- Zn3Pb5Se4Te4 (space group Cm): HSE12 calculated energy gap 1.37 eV
- CdCu4O6Pb (space group Pmm2, orthorhombic), keeping the CaCdCu4O6 lattice: DFT (r2SCAN) calculated energy gap 0.00 eV
- Cd2SeTe (space group P-4m2): LDA (VWN) calculated energy gap 0.26 eV
- 3R-S2Ta: HSE12s calculated energy gap 0.00 eV
- HgMg3S2Te2 (space group R3m, rhombohedral): hybrid DFT (HSE06) calculated energy gap 1.03 eV
- Sb4SiSnZn2 (space group I-4, tetragonal): optPBE-vdW calculated energy gap 0.00 eV
- As3La4PPd2Pt2 (space group C2, monoclinic), ε_biax = +2% in the (001) plane: hybrid DFT (HSE06) calculated energy gap 0.00 eV
- O5Pb2Sc2 (space group C2/m, monoclinic): TASK calculated energy gap 3.35 eV